First-principles data

## ZrNi$_{4}$P$_{2}$ (P4$_{2}$/mnm)
r2SCAN+rVV10 results
computed band gap E$_{g}$: 0.00 eV

## TiNi$_{2}$Al$_{5}$(100) surface (I4/mmm), thickness t = 3.9 Å
r2SCAN meta-GGA results
⟨d$_{NN}$⟩: 2.428 Å
geometric slab thickness excluding atomic radii: 2.067 Å
minimum nearest-neighbour distance: 2.358 Å

## Sn$_{3}$Cl$_{8}$ (P2$_{1}$/c)
r2SCAN+rVV10 results
unit-cell edge length a: 7.007 Å
lattice parameter b: 6.499 Å
c: 14.02 Å
density: 3.577 g/cm^3
⟨d$_{NN}$⟩: 2.499 Å
interaxial angle β in the conventional cell: 111.5 deg

## LaBiRu$_{2}$O$_{6}$ (R3)
HSE06 hybrid DFT results
remark: doubtful: the average over energy may be far from the value at the Fermi level itself, and can even change the other way
density of states N(E) averaged over approximately E$_{F}$ ± 0.4 eV: 0.463 states/eV per atom

## CrMnAs (P4/nmm), Ti substitutional on Mn (Ti$_{Mn}$), substitution level 1/8
optPBE-vdW results
remark: doubtful
density of states N(E) averaged over approximately E$_{F}$ ± 0.4 eV: 0.872 states/eV per atom
spin polarisation near the Fermi level: -3.63 %
total magnetization of the cell: 0.722 μB
highest spin moment of any atom: 2.790 μB

## orpiment (As2S3) (P21/c), Cd substituting for As (site 2 of 2), 1 in 16
r2SCAN+D3(BJ) results
total magnetization of the cell: 1 μB
highest spin moment of any atom: 0.270 μB

## PtSSe (R-3m)
r2SCAN+D3(BJ) results
heat of formation: -0.47 eV/atom

## Y$_{3}$CuAg$_{2}$ (P4/mmm)
DFT (PBEsol) results
volume per atom: 22.0 Å^3/atom

## In$_{3}$PAsSb (P-4m2), neutral P-site vacancy (V$_{P}$) (site 1 of 2), 24-atom simulation cell
DFT-LDA results
computed electronic gap between occupied and empty levels: 0.000 eV

## VW(001) surface (Imma), thickness t = 13.0 Å
PET-OMAD-S (machine-learned potential) results
surface energy per unit area: 3.14 J/m2

## BeCN$_{2}$(100) surface (I-4m2), thickness t = 11.8 Å
HSE06 hybrid DFT results
computed minimum direct band gap: 5.515 eV

## Ru$_{3}$Ir$_{2}$NiAl$_{2}$(110) surface (P4/mmm), thickness t = 5.8 Å
optB88-vdW results
density of states N(E) averaged over approximately E$_{F}$ ± 0.2 eV: 1.124 states/eV per atom

## MgPb$_{3}$Sn$_{2}$Se$_{6}$ (P3m1), neutral Mg-on-Sn antisite (Mg$_{Sn}$) (site 1 of 2), 36-site supercell, all Δμ = 0 relative to the elemental phases
HSE06 hybrid DFT results
remark: doubtful: it includes the strain energy of another functional's geometry
formation energy: -1.76 eV

## Mg$_{2}$CuGaS$_{4}$ (I-42m), Cd substitutional on Cu (Cd$_{Cu}$), substitution level 1/5
r2SCAN meta-GGA results
unit-cell edge length a: 5.559 Å
c: 10.96 Å
⟨d⟩ from the doped site to its 4 NNs: 2.568 Å
relative change in volume per atom: 2.819 %

## Al$_{2}$BAs$_{3}$ (Imm2), neutral As-site vacancy (V$_{As}$) (next to 1 B), 30-site supercell, all Δμ = 0 relative to the elemental phases
MS1 results
remark: doubtful: it includes the strain energy of another functional's geometry
formation energy: 3.58 eV

## YAgZrS4 (Imma), I substituting for S (next to 1 Ag, 2 Y and 1 Zr), 1 in 16
r2SCAN meta-GGA results
energy of substitution: 0.96 eV